Calculations on Pbca HfO2(010) on Pnma SrCaSi(001) with r2SCAN+rVV10 with HSE06 band edges yield a barrier height for holes going from HfO2 to SrCaSi of -4.29 eV and a barrier height for electrons going from SrCaSi to HfO2 of 0.879 eV.

Calculations on YNiSb(110) [F-43m] grown on sodium iodide (110) [Fm-3m], lattice match 2 with r2SCAN+rVV10 with HSE06 band edges yield a barrier height for holes going from YNiSb to NaI of 3.26 eV and a barrier height for electrons going from NaI to YNiSb of -0.808 eV.

With r2SCAN+rVV10 with HSE06 band edges, we obtain for NaTmS2(10-14) [R-3m] grown on AlInP2(100) [P-4m2] [zincblende (110)] (remark: 4f levels left out) a barrier height for holes going from NaTmS2 to AlInP2 of -1.34 eV and a barrier height for electrons going from AlInP2 to NaTmS2 of -0.361 eV.

With r2SCAN+rVV10 with HSE06 band edges, we obtain for silicon(111) [Fd-3m] grown on lanthanum oxide (0001) [P-3m1] a barrier height for holes going from Si to La2O3 of 3.61 eV and a barrier height for electrons going from La2O3 to Si of -0.546 eV. Experimentally, the interface of Si with La2O3 has a valence band offset of 3 eV (Si's edge is the higher, film, XPS) and a conduction band offset of 2.3 eV (La2O3's edge is the higher, film, XPS).

With r2SCAN+rVV10 with HSE06 band edges, we obtain for Y3TaO7(100) [C222_1] grown on copper gallium sulfide (110) [I-42d] a barrier height for holes going from Y3TaO7 to CuGaS2 of -1.67 eV and a barrier height for electrons going from CuGaS2 to Y3TaO7 of 1.21 eV.

With r2SCAN+rVV10 with HSE06 band edges, we obtain for P21/c Mg3P2O8(011) on P63/mmc WSe2(0001) a barrier height for holes going from Mg3P2O8 to WSe2 of -3.86 eV and a barrier height for electrons going from WSe2 to Mg3P2O8 of 1.97 eV.

Calculations on Y2MoO6(100) [C2/c] grown on strontium telluride (100) [Fm-3m] with r2SCAN+rVV10 with HSE06 band edges yield a barrier height for holes going from Y2MoO6 to SrTe of -2.08 eV and a barrier height for electrons going from SrTe to Y2MoO6 of -0.946 eV.

Calculations on SrZn2P2(0001) [P-3m1] grown on indium phosphide (111)B [F-43m] with r2SCAN+rVV10 with HSE06 band edges yield a barrier height for holes going from SrZn2P2 to InP of 0.342 eV and a barrier height for electrons going from InP to SrZn2P2 of 0.406 eV.

With r2SCAN+rVV10 with HSE06 band edges, we obtain for silicon nitride (0001) [P6_3/m] grown on gallium phosphide (111)B [F-43m] a barrier height for holes going from Si3N4 to GaP of -1.08 eV and a barrier height for electrons going from GaP to Si3N4 of 2.50 eV.

Calculations on barium hexafluorotitanate (10-10) [R-3m] grown on tin telluride (100) [Fm-3m] with r2SCAN+rVV10 with HSE06 band edges yield a barrier height for holes going from BaTiF6 to SnTe of -6.35 eV and a barrier height for electrons going from SnTe to BaTiF6 of 0.0371 eV.

With r2SCAN+rVV10 with HSE06 band edges, we obtain for P4/nmm CaHBr(001) on Fd-3m Si(100) a barrier height for holes going from CaHBr to Si of -1.71 eV and a barrier height for electrons going from Si to CaHBr of 2.33 eV.

Calculations on P-3m1 ZrS2(0001) on I-42d AgAlS2(110) with r2SCAN+rVV10 with HSE06 band edges yield a barrier height for holes going from ZrS2 to AgAlS2 of -0.240 eV and a barrier height for electrons going from AgAlS2 to ZrS2 of -1.76 eV.

With r2SCAN+rVV10 with HSE06 band edges, we obtain for sodium bromide (100) [Fm-3m] grown on barium stannate (100) [Pm-3m] a barrier height for holes going from NaBr to BaSnO3 of 0.715 eV and a barrier height for electrons going from BaSnO3 to NaBr of 3.47 eV.

With r2SCAN+rVV10 with HSE06 band edges, we obtain for aluminum arsenide (110) [F-43m] grown on barium magnesium tungstate (110) [Fm-3m] a barrier height for holes going from AlAs to Ba2MgWO6 of 2.89 eV and a barrier height for electrons going from Ba2MgWO6 to AlAs of 0.578 eV.

With r2SCAN+rVV10 with HSE06 band edges, we obtain for F-43m InSb(100) on P-4m2 HgCdTe2(001) [zincblende (100)] a barrier height for holes going from InSb to HgCdTe2 of 0.513 eV and a barrier height for electrons going from HgCdTe2 to InSb of 0.169 eV.

With r2SCAN+rVV10 with HSE06 band edges, we obtain for KAs(010) [P2_12_12_1] grown on tungsten diselenide (0001) [P6_3/mmc] a barrier height for holes going from KAs to WSe2 of 1.07 eV and a barrier height for electrons going from WSe2 to KAs of 1.00 eV.

Calculations on Ba2HfS4(001) [I4/mmm] grown on barium hexafluoronickelate(IV) (10-10) [R-3m] with r2SCAN+rVV10 with HSE06 band edges yield a barrier height for holes going from Ba2HfS4 to BaNiF6 of 2.98 eV and a barrier height for electrons going from BaNiF6 to Ba2HfS4 of 0.619 eV.

Calculations on AlGaN2(110) [Pmc2_1] [wurtzite (10-10)] grown on Ba3P4(010) [Fdd2] with r2SCAN+rVV10 with HSE06 band edges yield a barrier height for holes going from AlGaN2 to Ba3P4 of -1.34 eV and a barrier height for electrons going from Ba3P4 to AlGaN2 of 1.98 eV.

Calculations on germanium telluride (11-20) [R3m] grown on neodymium nitride (100) [Fm-3m] with r2SCAN+rVV10 with HSE06 band edges (remark: 4f levels left out) yield a barrier height for holes going from GeTe to NdN of 0.567 eV and a barrier height for electrons going from NdN to GeTe of 0.777 eV.

Calculations on F-43m ZnSe(110) on F-43m InP(110) with r2SCAN+rVV10 with HSE06 band edges yield a barrier height for holes going from ZnSe to InP of -0.440 eV and a barrier height for electrons going from InP to ZnSe of 0.519 eV.

Calculations on R-3c AlF3(01-12) on P42/mnm SnO2(100) with r2SCAN+rVV10 with HSE06 band edges yield a barrier height for holes going from AlF3 to SnO2 of -2.33 eV and a barrier height for electrons going from SnO2 to AlF3 of 5.57 eV.

With r2SCAN+rVV10 with HSE06 band edges, we obtain for titanium dioxide (101) [I4_1/amd] grown on silica(100) [I-42d], lattice match 2 a barrier height for holes going from TiO2 to SiO2 of 0.548 eV and a barrier height for electrons going from SiO2 to TiO2 of -3.69 eV.

Calculations on potassium chloride (110) [Fm-3m] grown on indium monosulfide (100) [Pnnm] with r2SCAN+rVV10 with HSE06 band edges yield a barrier height for holes going from KCl to InS of -1.61 eV and a barrier height for electrons going from InS to KCl of 3.10 eV.

With r2SCAN+rVV10 with HSE06 band edges, we obtain for R-3m KTbS2(0001) on Fd-3m Ge(100), fit 2 (remark: 4f levels left out) a barrier height for holes going from KTbS2 to Ge of -0.502 eV and a barrier height for electrons going from Ge to KTbS2 of 1.97 eV.

Calculations on neodymium orthoborate (101) [Pnma] grown on hafnium oxide (001) [P4_2/nmc] with r2SCAN+rVV10 with HSE06 band edges (remark: 4f levels left out) yield a barrier height for holes going from NdBO3 to HfO2 of 1.04 eV and a barrier height for electrons going from HfO2 to NdBO3 of 1.16 eV.

With r2SCAN+rVV10 with HSE06 band edges, we obtain for hafnium silicate (110) [I4_1/amd] grown on magnesium hydride (100) [P4_2/mnm], lattice match 2 a barrier height for holes going from HfSiO4 to MgH2 of -1.18 eV and a barrier height for electrons going from MgH2 to HfSiO4 of 1.23 eV.

With r2SCAN+rVV10 with HSE06 band edges, we obtain for tellurium(10-10) [P3_121] grown on silver aluminum selenide (101) [I-42d] a barrier height for holes going from Te to AgAlSe2 of 0.890 eV and a barrier height for electrons going from AgAlSe2 to Te of -1.01 eV.

With r2SCAN+rVV10 with HSE06 band edges, we obtain for molybdenum disulfide (0001) [R3m] grown on lithium bromide (100) [Fm-3m] a barrier height for holes going from MoS2 to LiBr of 1.37 eV and a barrier height for electrons going from LiBr to MoS2 of -3.35 eV.

With r2SCAN+rVV10 with HSE06 band edges, we obtain for NdSF(001) [P4/nmm] grown on gallium arsenide (100) [F-43m] (remark: 4f levels left out) a barrier height for holes going from NdSF to GaAs of -2.21 eV and a barrier height for electrons going from GaAs to NdSF of -1.46 eV.

Calculations on molybdenum trioxide (100) [Pnma] grown on InGaP2(100) [P-4m2] [zincblende (110)] with r2SCAN+rVV10 with HSE06 band edges yield a barrier height for holes going from MoO3 to InGaP2 of -2.95 eV and a barrier height for electrons going from InGaP2 to MoO3 of -1.53 eV.

With r2SCAN+rVV10 with HSE06 band edges, we obtain for indium antimonide (100) [F-43m] grown on praseodymium(III) oxide (0001) [P-3m1] (remark: 4f levels left out) a barrier height for holes going from InSb to Pr2O3 of 2.85 eV and a barrier height for electrons going from Pr2O3 to InSb of -2.26 eV.

With r2SCAN+rVV10 with HSE06 band edges, we obtain for R-3 ZnPdF6(0001) on P-3m1 SnSe2(0001) a barrier height for holes going from ZnPdF6 to SnSe2 of -3.13 eV and a barrier height for electrons going from SnSe2 to ZnPdF6 of -0.496 eV.